DFT results

Formula, Symmetry, Case, Theory, Result
Mg2Pd, I4/mcm, "(101) surface, 10.5 Å film", hybrid DFT (HSE06), density of states within about 0.2 eV of the Fermi level 0.352 states/eV per atom
tetragonal ZrSc₅Fe₄Cu₂, I4/mmm, -, DFT (r2SCAN), formation energy 0.0 eV per atom